Computed values

[r2SCAN+U shifted to the HSE06 gap] F₆Li₂Mn₂O [P1̄]: direct absorption edge (α = 1 μm⁻¹) = 3.66 eV, computed absorption onset relative to the band gap = 0.15 eV, direct absorption edge (α = 10 μm⁻¹) = 5.13 eV, optical absorption coefficient for vertical transitions at a wavelength of 589 nm = 0.00 per μm, ideal solar cell efficiency for a 0.5 μm thick absorber with direct absorption only = 0.7 %
[r2SCAN+rVV10 shifted to the HSE06 gap] C18H14N2O3 [P-1]: direct absorption edge (α = 1 μm⁻¹) = 3.48 eV, computed absorption onset relative to the band gap = 0.01 eV, direct absorption edge (α = 10 μm⁻¹) = 3.50 eV, optical absorption coefficient for vertical transitions at a wavelength of 589 nm = 0.00 per μm, ideal solar cell efficiency for a 0.5 μm thick absorber with direct absorption only = 1.4 %
[r2SCAN+rVV10 shifted to the HSE06 gap] ordered FrBr₀.₂₅Cl₀.₇₅ [Cmmm]: direct absorption edge (α = 1 μm⁻¹) = 5.49 eV, computed absorption onset relative to the band gap = 0.21 eV, direct absorption edge (α = 10 μm⁻¹) = 6.28 eV, optical absorption coefficient for vertical transitions at a wavelength of 589 nm = 0.00 per μm, ideal solar cell efficiency for a 0.5 μm thick absorber with direct absorption only = 0.0 %
[r2SCAN shifted to the HSE06 gap] AlLi₄O₆Sb [C2]: direct absorption edge (α = 1 μm⁻¹) = 6.21 eV, computed absorption onset relative to the band gap = 0.20 eV, direct absorption edge (α = 10 μm⁻¹) = 6.54 eV, optical absorption coefficient for vertical transitions at a wavelength of 589 nm = 0.00 per μm, ideal solar cell efficiency for a 0.5 μm thick absorber with direct absorption only = 0.0 %
[r2SCAN shifted to the HSE06 gap] CaO₆TeZr [P312]: direct absorption edge (α = 1 μm⁻¹) = 5.03 eV, computed absorption onset relative to the band gap = 0.47 eV, direct absorption edge (α = 10 μm⁻¹) = 5.66 eV, optical absorption coefficient for vertical transitions at a wavelength of 589 nm = 0.00 per μm, ideal solar cell efficiency for a 0.5 μm thick absorber with direct absorption only = 0.0 %
[r2SCAN shifted to the HSE06 gap] O₈RbSbV₂ [C2/m]: direct absorption edge (α = 1 μm⁻¹) = 4.65 eV, computed absorption onset relative to the band gap = 0.29 eV, direct absorption edge (α = 10 μm⁻¹) = 5.11 eV, optical absorption coefficient for vertical transitions at a wavelength of 589 nm = 0.00 per μm, ideal solar cell efficiency for a 0.5 μm thick absorber with direct absorption only = 0.0 %
[r2SCAN+rVV10 shifted to the HSE06 gap] C6H12N2O8 [P21/c]: direct absorption edge (α = 1 μm⁻¹) = 5.65 eV, computed absorption onset relative to the band gap = 0.08 eV, direct absorption edge (α = 10 μm⁻¹) = 6.92 eV, optical absorption coefficient for vertical transitions at a wavelength of 589 nm = 0.00 per μm, ideal solar cell efficiency for a 0.5 μm thick absorber with direct absorption only = 0.0 %
[r2SCAN+rVV10 shifted to the HSE06 gap] CCl₂OS [P2₁/c]: direct absorption edge (α = 1 μm⁻¹) = 4.51 eV, computed absorption onset relative to the band gap = 0.22 eV, direct absorption edge (α = 10 μm⁻¹) = 5.29 eV, optical absorption coefficient for vertical transitions at a wavelength of 589 nm = 0.00 per μm, ideal solar cell efficiency for a 0.5 μm thick absorber with direct absorption only = 0.0 %
[r2SCAN+rVV10 shifted to the HSE06 gap] ordered Rb₀.₂₅K₀.₅Li₀.₂₅Cl [Cmcm]: direct absorption edge (α = 1 μm⁻¹) = 6.46 eV, computed absorption onset relative to the band gap = 0.10 eV, direct absorption edge (α = 10 μm⁻¹) = 7.31 eV, optical absorption coefficient for vertical transitions at a wavelength of 589 nm = 0.00 per μm, ideal solar cell efficiency for a 0.5 μm thick absorber with direct absorption only = 0.0 %
[r2SCAN+rVV10 shifted to the HSE06 gap] KNaS₂Zn [C2/c]: direct absorption edge (α = 1 μm⁻¹) = 3.59 eV, computed absorption onset relative to the band gap = 0.07 eV, direct absorption edge (α = 10 μm⁻¹) = 4.61 eV, optical absorption coefficient for vertical transitions at a wavelength of 589 nm = 0.00 per μm, ideal solar cell efficiency for a 0.5 μm thick absorber with direct absorption only = 0.9 %
[r2SCAN+rVV10 shifted to the HSE06 gap] NaSe₂Tb [R3̄m] (remark: 4f levels left out): direct absorption edge (α = 1 μm⁻¹) = 3.60 eV, computed absorption onset relative to the band gap = 1.01 eV, direct absorption edge (α = 10 μm⁻¹) = 3.66 eV, optical absorption coefficient for vertical transitions at a wavelength of 589 nm = 0.00 per μm, ideal solar cell efficiency for a 0.5 μm thick absorber with direct absorption only = 0.6 %
[r2SCAN+U+rVV10 shifted to the HSE06 gap] BaCrCl4 [C2/m]: direct absorption edge (α = 1 μm⁻¹) = 4.52 eV, computed absorption onset relative to the band gap = 0.18 eV, direct absorption edge (α = 10 μm⁻¹) = 6.03 eV, optical absorption coefficient for vertical transitions at a wavelength of 589 nm = 0.00 per μm, ideal solar cell efficiency for a 0.5 μm thick absorber with direct absorption only = 0.0 %
[r2SCAN shifted to the HSE06 gap] dirhodium trisulfate (Rh₂(SO₄)₃) [R3̄]: direct absorption edge (α = 1 μm⁻¹) = 3.66 eV, computed absorption onset relative to the band gap = 0.04 eV, direct absorption edge (α = 10 μm⁻¹) = 3.74 eV, optical absorption coefficient for vertical transitions at a wavelength of 589 nm = 0.00 per μm, ideal solar cell efficiency for a 0.5 μm thick absorber with direct absorption only = 0.7 %
[r2SCAN+U shifted to the HSE06 gap] Mn₂O₈P₂Sr [P1̄]: direct absorption edge (α = 1 μm⁻¹) = 6.00 eV, computed absorption onset relative to the band gap = 1.01 eV, direct absorption edge (α = 10 μm⁻¹) = 7.18 eV, optical absorption coefficient for vertical transitions at a wavelength of 589 nm = 0.00 per μm, ideal solar cell efficiency for a 0.5 μm thick absorber with direct absorption only = 0.0 %
[r2SCAN shifted to the HSE06 gap] Ba₃F₁₂Sc₂ [P4/mbm]: direct absorption edge (α = 1 μm⁻¹) = 8.76 eV, computed absorption onset relative to the band gap = 0.15 eV, direct absorption edge (α = 10 μm⁻¹) = 9.42 eV, optical absorption coefficient for vertical transitions at a wavelength of 589 nm = 0.00 per μm, ideal solar cell efficiency for a 0.5 μm thick absorber with direct absorption only = 0.0 %
[r2SCAN shifted to the HSE06 gap+SOC] BaPb4Cl10 [R-3m]: direct absorption edge (α = 1 μm⁻¹) = 4.29 eV, computed absorption onset relative to the band gap = 0.61 eV, direct absorption edge (α = 10 μm⁻¹) = 4.47 eV, optical absorption coefficient for vertical transitions at a wavelength of 589 nm = 0.00 per μm, ideal solar cell efficiency for a 0.5 μm thick absorber with direct absorption only = 0.0 %